We ran r2SCAN+rVV10 on La5IrS4 (space group I4/mmm) and found that its electric field gradient Vzz at Ir is 25.4 ×10²¹ V/m², its electric field gradient asymmetry η at the iridium nucleus is 0.00, its Ir quadrupolar coupling magnitude is 501 MHz and its position of the highest-frequency peak in the iridium NQR spectrum is 251 MHz. We ran r2SCAN+SOC on YFe2Co (space group R-3m) and found that its magnetocrystalline anisotropy coefficient is 0.19 MJ/m³, its magnetocrystalline anisotropy (MCA) is 0.025 meV per magnetic atom, its magnetic anisotropy field HK is 0.43 T, its κ (magnetic hardness) is 0.44 and its BH_max limit is 233 kJ/m³. When Cu2InGaSe4 (space group I-4) is calculated with GW (G0W0 from r2SCAN), the calculated smallest direct gap is 0.92 eV, the calculated Eg (with SOC) is 0.89 eV and the calculated minimum direct band gap with spin-orbit coupling is 0.89 eV. When Rb4Ce3PuTe8 (space group R-3m) is calculated with r2SCAN+rVV10, the average partial charge on rubidium by Bader partitioning is 0.78 e, the average partial charge on cerium by Bader partitioning is 1.72 e, the average partial charge on plutonium by Bader partitioning is 1.64 e and the average partial charge on tellurium by Bader partitioning is -1.24 e.